Computed values

Q: What does r2SCAN+SOC give for a neutral Mg-on-Pd antisite (next to 2 Mg, 8 Pd and 2 W) in MgWPd6 in P4/mmm (32-atom cell)?
A: The DOS near E$_F$ (about ±0.4 eV) is 0.512 states/eV per atom.

Task: estimate the GGA-PBEsol result for a vanadium dopant on a chromium site (site 1 of 2) in SrCr$_4$Se$_8$ (strontium chromium selenide) in R-3m, no. 166 (substitution level 1/8).
Answer: DOS near E$_F$ (about ±0.4 eV) 0.419 states/eV per atom, spin polarization around the Fermi energy 75.26 %, M$_{tot}$ per cell 19.27 Bohr magnetons and highest spin moment of any atom 2.685 Bohr magnetons

Task: estimate the HSE result for an aluminum dopant on a gallium site in ordered CaIn$_{0.5}$Ga$_{0.5}$N in P4mm, no. 99 (substitution level 1/4).
Answer: energy of substitution -0.3 eV

Q: What does HSE give for the (100) surface of Fr$_2$MgF$_4$ (francium magnesium fluoride) in I4/mmm, no. 139 (6.3 Å thick film)?
A: The ionisation energy is 6.8 eV.